DFT results

We ran r²SCAN+rVV10 on cesium fluoride (100) [Fm-3m]/lead zirconate (001) [Pbam] and found that its ideal work of separation is 1.56 J/m2, its shortest distance across the interface is 2.20 angstrom and its interface dipole potential is -2.00 eV. We ran r²SCAN+rVV10 on pentatitanium trisilicide (10-10) [P6_3/mcm]/TiPtSn (110) [F-43m] (remark: this method failed a lab check: work of separation) and found that its ideal work of separation is 3.55 J/m2. We ran HSE06 with spin–orbit coupling on MgS1−xTex (x = 0.5625)/magnesium telluride on a (001) MgS0.25Te0.75 substrate and found that its conduction band offset of MgTe with respect to MgS0.4375Te0.5625 is 0.382 eV, its valence band offset of MgS0.4375Te0.5625 with respect to MgTe is -0.191 eV, its calculated band gap E_g of MgS0.4375Te0.5625 is 2.83 eV and its calculated band gap E_g of MgTe is 3.02 eV. We ran r²SCAN+rVV10 with HSE06 band edges on the lead zirconate (100) [Pbam]/yttrium scandate (001) [Pnma] interface and found that its valence band offset of PbZrO3 with respect to YScO3 is 0.869 eV and its conduction band offset of PbZrO3 with respect to YScO3 is -1.90 eV. When the Sr3P4 (100) [Fdd2]/indium phosphide (110) [F-43m] interface, coincidence cell 2 is calculated with r²SCAN+rVV10 with HSE06 band edges, the valence band offset of Sr3P4 with respect to InP is -0.151 eV and the conduction band offset of Sr3P4 with respect to InP is -0.0320 eV. We ran r²SCAN on monoclinic Ga4SiO8 [C2/m, monoclinic] and found that its first-step mass gain due to Ni uptake is 114.7 %. We ran r²SCAN+rVV10 on Nb4N5 (100) [I4/m]/AuSn (10-11) [P6_3/mmc] and found that its ideal work of separation is 1.82 J/m2, its shortest distance across the interface is 2.83 angstrom and its interfacial contact potential is -1.49 eV. When the SrZn2As2 (0001) [P-3m1]/lead fluoride (111) [Fm-3m] interface is calculated with r²SCAN+rVV10 with HSE06 band edges, the valence band offset of SrZn2As2 with respect to PbF2 is 3.67 eV and the conduction band offset of SrZn2As2 with respect to PbF2 is -0.666 eV. We ran r²SCAN on HfZrN2 [P4/mmm] and found that its formation enthalpy is -1.91 eV atom⁻¹. When titanium cobalt antimonide (110) [F-43m]/gallium arsenide (110) [F-43m] is calculated with r²SCAN+rVV10, the ideal work of separation is 2.44 J/m2, the shortest distance across the interface is 2.32 angstrom and the interface dipole potential is -0.0203 eV. When the lead zirconate (001) [Pbam]/copper gallium diselenide (101) [I-42d] interface is calculated with r²SCAN+rVV10 with HSE06 band edges, the valence band offset of PbZrO3 with respect to CuGaSe2 is -1.88 eV and the conduction band offset of PbZrO3 with respect to CuGaSe2 is 0.286 eV. We ran r²SCAN+rVV10 on Fm-3m NaCl(100) on P-421m BaTe3(001) and found that its ideal work of separation is 0.145 J/m2, its shortest distance across the interface is 3.25 angstrom and its interface dipole potential is -0.0734 eV. We ran r²SCAN+rVV10 on CaZnF4 (101) [I4_1/a]/bismuth vanadate (11-1) [C2/c], coincidence cell 2 and found that its ideal work of separation is 1.44 J/m2, its shortest distance across the interface is 2.29 angstrom and its interface dipole potential is -0.522 eV. When Mn3FeCo4 [P4/mmm] is calculated with r²SCAN, the bulk modulus K is 205 GPa. When lutetium monosulfide (100) [Fm-3m]/CoPt (001) [P4/mmm] is calculated with r²SCAN+rVV10, the ideal work of separation is 3.64 J/m2, the shortest distance across the interface is 2.87 angstrom and the interfacial contact potential is -2.86 eV. When Pm-3m TbHg(110) on P63/mmc Ru(10-11), fit 4 is calculated with r²SCAN+rVV10, the ideal work of separation is 3.73 J/m2, the shortest distance across the interface is 2.65 angstrom and the interfacial contact potential is -1.36 eV.